Calculated properties

compound & case & method & density of states N(E) averaged over approximately EF ± 0.2 eV [states/eV per atom] \\
\hline
α-molybdenum monoboride & [001] axis strained by -4.5%, remaining dimensions unchanged & optB88-vdW & 0.322 \\